Simulation summary

Within r²SCAN+rVV10, melt-quenched amorphous Ge30Sb28Te9S33 (remark: a learned potential made the glass) is found to have a density of 4.733 g/cm³, a Young's modulus of 31.1 GPa, a mean coordination of 2.92, a mean bond length of 2.555 Å and a formation energy of -0.0677 eV/atom. Within r²SCAN with HSE06's shift, melt-quenched amorphous 71.8HfO2-28.2Y2O3 (mol%) (remark: a learned potential made the glass) is found to have a calculated Tauc gap of 5.50 eV and a refractive index at 633 nm of 2.044. Within r²SCAN with HSE06's shift, amorphous Si58Mg42 oxide (remark: a learned potential made the glass) is found to have a calculated Tauc gap of 5.88 eV and a refractive index at 633 nm of 1.568. melt-quenched amorphous 56.8SiO2-29.5CaO-7.4B2O3-6.2Y2O3 (mol%) was studied in r²SCAN with HSE06's shift (remark: a learned potential made the glass), where its calculated Tauc gap equals 6.51 eV and its refractive index at 633 nm equals 1.632. Within r²SCAN+rVV10, melt-quenched amorphous 64.6SnO2-19SiO2-5.8Ga2O3-10.6ZnO (mol%) (remark: a learned potential made the glass) is found to have a density of 5.675 g/cm³, a Young's modulus of 111 GPa, a mean coordination of the cations of 5.24, a mean bond length of 1.982 Å and a formation energy of -1.96 eV/atom. melt-quenched amorphous Ge41As28Te15Se16 was studied in r²SCAN with HSE06's shift (remark: a learned potential made the glass; this method failed a lab check: Tauc gap, between like materials), where its calculated Tauc gap equals 0.460 eV. Within r2SCAN, amorphous Zr37Hf35La28 oxide (remark: a learned potential made the glass) is found to have a static dielectric constant of 22.7. Within r2SCAN, melt-quenched amorphous 75ZnO-14HfO2-11SnO2 (mol%) (remark: a learned potential made the glass) is found to have a static dielectric constant of 16.4. Within r²SCAN with HSE06's shift, amorphous Zr44La22Si20Hf14 oxide (remark: a learned potential made the glass) is found to have a calculated Tauc gap of 5.29 eV and a refractive index at 633 nm of 2.023. melt-quenched amorphous Si25C31N15H29 (mass density 2.686 g cm⁻³) was studied in r2SCAN (remark: a learned potential made the glass), where its static dielectric constant equals 8.38. Within r²SCAN+D3, amorphous As19S81 (remark: a learned potential made the glass) is found to have a formation energy of 0.0195 eV/atom. melt-quenched amorphous 95.3TiO2·4.7Nb2O5 was studied in r2SCAN (remark: a learned potential made the glass), where its static dielectric constant equals 30.6.